First-principles data

| Crystal | Space group | Theory | Result |
|---|---|---|---|
| AlZnMgLa | F$\bar{4}$3m | r2SCAN | mean atoms-in-molecules (AIM) charge on La 1.05 e; mean atoms-in-molecules (AIM) charge on Mg 1.46 e; mean atoms-in-molecules (AIM) charge on Zn -1.04 e; mean atoms-in-molecules (AIM) charge on Al -1.47 e |
| Pa$_2$Ce$_2$O$_7$ | Fd$\bar{3}$m | r2SCAN | mean atoms-in-molecules (AIM) charge on Ce 2.15 e; mean atoms-in-molecules (AIM) charge on Pa 2.50 e; mean atoms-in-molecules (AIM) charge on O -1.33 e |
| Fe3Ta2Se8 | Pbam | r2SCAN | mean atoms-in-molecules (AIM) charge on Fe 0.67 e; mean atoms-in-molecules (AIM) charge on Ta 1.70 e; mean atoms-in-molecules (AIM) charge on Se -0.68 e |
| C$_{21}$H$_{40}$N$_8$O$_{11}$ | P1 | r²SCAN+rVV10 | mean atoms-in-molecules (AIM) charge on C 0.69 e; mean atoms-in-molecules (AIM) charge on H 0.25 e; mean atoms-in-molecules (AIM) charge on O -1.26 e; mean atoms-in-molecules (AIM) charge on N -1.33 e |
| LuP₃O₉ | No. 9 | r2SCAN | mean atoms-in-molecules (AIM) charge on Lu 2.36 e; mean atoms-in-molecules (AIM) charge on P 3.91 e; mean atoms-in-molecules (AIM) charge on O -1.56 e |
| CoFeTiHf | F$\bar{4}$3m | r2SCAN | mean atoms-in-molecules (AIM) charge on Hf 1.31 e; mean atoms-in-molecules (AIM) charge on Ti 1.28 e; mean atoms-in-molecules (AIM) charge on Fe -1.29 e; mean atoms-in-molecules (AIM) charge on Co -1.30 e |
| In$_5$Ni$_2$Y | Immm | r2SCAN | mean atoms-in-molecules (AIM) charge on Y 1.69 e; mean atoms-in-molecules (AIM) charge on Ni -0.75 e; mean atoms-in-molecules (AIM) charge on In -0.04 e |
| Zr2Te3 | R-3 | r²SCAN+rVV10 | mean atoms-in-molecules (AIM) charge on Zr 1.56 e; mean atoms-in-molecules (AIM) charge on Te -1.04 e |
| CoRh6Pt2 | C2/m | r2SCAN | mean atoms-in-molecules (AIM) charge on Co 0.50 e; mean atoms-in-molecules (AIM) charge on Rh 0.00 e; mean atoms-in-molecules (AIM) charge on Pt -0.25 e |
| CaCo$_3$O$_{13}$P$_3$ | P2$_1$/m | r²SCAN+U | mean atoms-in-molecules (AIM) charge on Ca 1.69 e; mean atoms-in-molecules (AIM) charge on Co 1.83 e; mean atoms-in-molecules (AIM) charge on P 3.88 e; mean atoms-in-molecules (AIM) charge on O -1.45 e |
| Mo$_2$VTiO$_6$ | R3 | r²SCAN+U | mean atoms-in-molecules (AIM) charge on Ti 2.33 e; mean atoms-in-molecules (AIM) charge on V 1.62 e; mean atoms-in-molecules (AIM) charge on Mo 1.93 e; mean atoms-in-molecules (AIM) charge on O -1.30 e |
| Sn$_2$Co$_2$Sc | Pmmn | r2SCAN | mean atoms-in-molecules (AIM) charge on Sc 1.48 e; mean atoms-in-molecules (AIM) charge on Co -0.67 e; mean atoms-in-molecules (AIM) charge on Sn -0.07 e |
| PtSrBa$_2$ | Cmmm | r²SCAN+rVV10 | mean atoms-in-molecules (AIM) charge on Ba 0.80 e; mean atoms-in-molecules (AIM) charge on Sr 0.52 e; mean atoms-in-molecules (AIM) charge on Pt -2.12 e |
| PtRhMg$_2$ | P4/mmm | r2SCAN | mean atoms-in-molecules (AIM) charge on Mg 1.61 e; mean atoms-in-molecules (AIM) charge on Rh -1.57 e; mean atoms-in-molecules (AIM) charge on Pt -1.64 e |
| Ga$_4$AgRhY$_2$ | Amm2 | r2SCAN | mean atoms-in-molecules (AIM) charge on Y 1.67 e; mean atoms-in-molecules (AIM) charge on Rh -1.25 e; mean atoms-in-molecules (AIM) charge on Ag -0.92 e; mean atoms-in-molecules (AIM) charge on Ga -0.29 e |
| Bi$_2$Ba$_3$O | Cmcm | r²SCAN+rVV10 | mean atoms-in-molecules (AIM) charge on Ba 1.31 e; mean atoms-in-molecules (AIM) charge on Bi -1.25 e; mean atoms-in-molecules (AIM) charge on O -1.44 e |